Simulation summary

| compound | symmetry | theory | mean bond length at the I site for 6-fold coordination [Å] | mean bond length at the Cl site for 6-fold coordination [Å] |
|---|---|---|---|---|
| RbTlIn2I3Cl | Pm | PBEsol | 3.468 | 3.295 |
| RbTlIn2I2Cl2 | P2/m | PBEsol | 3.370 | 3.369 |